Simulation summary

According to r2SCAN+rVV10, the band of the umbrella of BH3 bonded to Si (one mode per cell) at the reacting site after the step B2H6(g) → BH3* + BH3(g) (at an adatom and the nearest rest atom (bare Si and bare Si)) on clean Si(111)-2×2 with adatoms (1.5 nm² supercell) (remark: not checked against measurements; this method's intensities are noisy on Si and Ge, and weak ones by twofold or more; the product may have lower forms) has an IR intensity per cell with the field normal to the surface of 37 km/mol.